With the study of a defect (r2SCAN, against HSE06's band edges), we obtain for $\mathrm{In_{Zr}}$ in baddeleyite (zirconia) a ΔH$_{f}$ of the defect at E$_{F}$ = E$_{VBM}$ + E$_{g}$/2 in its most favorable growth limit of 0.40 eV.

Calculations on a (100)-oriented TbSeO$_{3}$F surface (P2$_{1}$/m) with r2SCAN meta-GGA (remark: 4f levels left out) yield a VBM depth below vacuum of 7.50 eV.

With RPBE, we obtain for a (001)-oriented Pd$_{3}$Mn$_{2}$ surface (I4/mmm) a work function of 4.46 eV.

With r2SCAN meta-GGA, we obtain for a dilute Si solute in ZrNb5C5 (C2/m) a solution energy of Si on the C site of 2.02 eV, an enthalpy of solution of Si substituting for C at the solubility limit of 3.51 eV and a volume change per Si atom substituting for C of 12.2 Å^3.

With r2SCAN meta-GGA, we obtain for Os$_{2}$Ta$_{2}$Tb (I4/mmm) an average volume per atom of 20.3 A^3/atom.

Calculations on ZnLaCsTe$_{3}$ (Cmcm) with HSE06 hybrid DFT yield a net magnetic moment μ of 0.00 μB per atom.

With r2SCAN meta-GGA, we obtain for Ru$_{4}$TbP$_{12}$ (Im$\bar{3}$) an E$_{f}$ of -0.73 eV atom⁻¹.

Calculations on Ca5Rh2 (C2/c) with r2SCAN meta-GGA yield a bulk elastic modulus of 37 GPa.

Calculations on Ti2CN (R-3m) with r2SCAN+rVV10 yield an E$_{f}$ of -1.55 eV atom⁻¹.

Calculations on hexagonal perovskite derivative MoNb$_{4}$Ba$_{7}$O$_{20}$ with HSE06 hybrid DFT yield a net magnetic moment μ of 0.00 μB per atom.

Calculations on a (001)-oriented α-cobalt metavanadate surface with r2SCAN+rVV10 yield an IE (semilocal DFT) of 5.85 eV and a χ (semilocal DFT) of 4.51 eV.

With r2SCAN+rVV10, we obtain for the (100) surface of Cd2ZnSe3 (Imm2) an E$_{surf}$ of 0.48 J/m^2.